First-principles data

1. Pca2₁ HfO₂ with 6.25% Nd on cation sites, compensated by vacancies on 1.56% of O sites, film orientation (111), biaxial strain -2%, one Hf₃₀Nd₂O₆₃ SQS, switching path: uniform, polar ↔ spacer layer swap: r²SCAN+rVV10 (remark: not checked against measurements) ferroelectric switching energy barrier 64.8 meV per formula unit, reaction energy of polarization switching, E_final − E_initial, without dopant rearrangement 25.6 meV per formula unit, half the switched polarization along c 52.0 μC cm⁻², spontaneous polarization along the film normal 31.1 μC cm⁻²
2. Ga and Lu co-doped wurtzite AlN (4.17% and 4.17% of cation sites, respectively), zero stress, single Al₄₄Ga₂Lu₂N₄₈ SQS, homogeneous polarization switching via the nonpolar h-BN-like phase: GGA-PBEsol (remark: not checked against measurements) ferroelectric switching energy barrier 196.5 meV per formula unit, reaction energy of polarization switching, E_final − E_initial, without dopant rearrangement 0.8 meV per formula unit, half the switched polarization along c 130.9 μC cm⁻²